Simulation summary

| Compound | Case | Method | Closest N(ads)–Ru(surf) contact [angstrom] | d_N–H of the adsorbed species [angstrom] | d(N–N) in the adsorbate [angstrom] |
|---|---|---|---|---|---|
| NH2NH adsorbed on the MeCp-precovered Ru(0001) surface (1.9 MeCp/nm²) | cell cross-section 1.59 nm^2 | rev-vdW-DF2 | 2.13 | 1.03 | 1.45 |